Task: estimate the r²SCAN+rVV10 result for Ba<sub>4</sub>N<sub>2</sub>BrCl (R-3m, #166).
Answer: formation enthalpy -1.58 eV per atom

Task: estimate the r²SCAN result for Hf2ZnP (P21/m).
Answer: formation enthalpy -0.83 eV per atom

Q: What does r²SCAN give for ZnCu<sub>4</sub>Sr<sub>2</sub>Si<sub>3</sub> (P-4m2, #115)?
A: The formation enthalpy is -0.30 eV per atom.

Task: estimate the r²SCAN result for Ba8RhCuAu2 (P2/m).
Answer: formation enthalpy -0.34 eV per atom

Q: What does r²SCAN give for CsBiMo<sub>2</sub>O<sub>8</sub> (cesium bismuth molybdate) (P-3, #147)?
A: The formation enthalpy is -2.03 eV per atom.

Q: What does r²SCAN give for Y3Mg3IrCuAg (P-6)?
A: The formation enthalpy is -0.43 eV per atom.

Q: What does r²SCAN give for Mo<sub>5</sub>V<sub>6</sub>Nb (Cmmm, #65)?
A: The formation enthalpy is -0.09 eV per atom.

Task: estimate the r²SCAN+rVV10 result for HgGeF<sub>5</sub> (P-1, #2).
Answer: formation enthalpy -2.30 eV per atom